Calculated properties

Task: estimate the DFT (r2SCAN) result for an In atom (neighbours O at 2.14, 2.17, 2.18, 2.18, 2.19 and 2.29 Å; nearest metal In at 3.22 Å; 3.72 Å from the defect) at interstitial H (charge 0; as H on metal; nearest metals Zn at 1.9 Å, In at 2.7 Å, Ga at 2.9 Å, Ga at 3.2 Å and In at 3.2 Å) in glassy InGaZnO4 (remark: a learned potential made the glass; the structure isn't a minimum in HSE06; this method's Ga and In couplings were 30 to 70% too small in two measured radicals; the isotropic part lacks core polarization; this form is never the stable one in HSE06).
Answer: ¹¹⁵In hyperfine tensor average (Axx + Ayy + Azz)/3 -21.8 MHz, principal ¹¹⁵In hyperfine coupling constant of least magnitude -21.2 MHz, principal hyperfine parameter Aii of ¹¹⁵In (second largest in magnitude) -22.0 MHz and ¹¹⁵In A-tensor principal value (largest by absolute value) -22.2 MHz